Task: estimate the GGA-PBEsol result for PtNi3Ga4 [Cmmm].
Answer: lowest q = 0 optical phonon frequency ν_opt (minus sign if imaginary) 65.48 cm⁻¹

Q: What does GGA-PBE give for GaAlO3 [R3c]?
A: The lowest q = 0 optical phonon frequency ν_opt (minus sign if imaginary) is 180.9 cm⁻¹, the one-third of the trace of the high-frequency dielectric tensor is 3.836, the n_avg (long-wavelength limit, mean over directions) is 1.958 and the linear birefringence (e-ray index minus o-ray index) is -0.028.

Q: What does vdW-DF-C09 give for WO3 [Pm-3m] (-1% strain applied along the [110] axis)?
A: The lowest q = 0 optical phonon frequency ν_opt (minus sign if imaginary) is -255.7 cm⁻¹.

Q: What does GGA-PBEsol give for a sheet of NbSe2 (on the lattice of MoSe2)?
A: The lowest q = 0 optical phonon frequency ν_opt (minus sign if imaginary) is 128.7 cm⁻¹.

Q: What does PET-OMAD-S+D3(BJ) (machine-learned potential) give for ZrTiI8 [P2]?
A: The lowest q = 0 optical phonon frequency ν_opt (minus sign if imaginary) is 31.88 cm⁻¹.

Q: What does PET-MAD-S 1.6 (machine-learned potential) give for HfZrN2 [P4/mmm] (under biaxial strain of +1.6% in the (001) plane)?
A: The lowest q = 0 optical phonon frequency ν_opt (minus sign if imaginary) is 144.8 cm⁻¹.

Task: estimate the CHGNet 0.3.0 (machine-learned potential) result for tetragonal Pt2Si (uniaxial strain ∥ [001]: +1.5%, transverse dimensions constant).
Answer: lowest q = 0 optical phonon frequency ν_opt (minus sign if imaginary) 69.44 cm⁻¹

Task: estimate the PET-OMat-S (machine-learned potential) result for cubic Ca3PCl3.
Answer: lowest q = 0 optical phonon frequency ν_opt (minus sign if imaginary) 64.99 cm⁻¹